formula	space group	case	method	remark	surface energy γ [J m⁻²]	lab value
titanium dioxide-II	Pbcn, no. 60	(0 1 0) surface, 8.1 Å film	rigid-ion Morse (force field)	-	1.44	TiO2 (rutile, P42/mnm): mean surface energy 2.2 J/m² (surface enthalpy)
WGeSi	Cmcm	(010) surface, 16.1 Å film	WC	doubtful: it includes the strain energy of another functional's geometry	2.11	-
fcc cobalt	-	(1 1 1) surface, 14.0 Å film	EAM (force field)	-	2.33	Co (Fm-3m): mean surface energy 1.95 J/m² (solid-vapour, near melting point)
β-germanium nitride	P6_3/m, no. 176	(0001) surface, 7.7 Å film	PET-OMat-S (machine-learned potential)	-	1.95	-
magnesium	R-3m, no. 166	(0001) surface, 20.8 Å film	EAM (force field)	-	0.35	Mg (P63/mmc): mean surface energy 0.79 J/m²
tantalum pentoxide	Cmmm, no. 65	(0 1 0) surface, 6.5 Å film	DFT-LDA	doubtful: it includes the strain energy of another functional's geometry	0.97	-
cobalt aluminide	R-3m, no. 166	(10-10) surface, 5.4 Å film	r²SCAN	doubtful: it includes the strain energy of another functional's geometry	1.75	-
hcp manganese	-	(0001) surface, 16.1 Å film	r²SCAN	doubtful: it includes the strain energy of another functional's geometry	2.74	-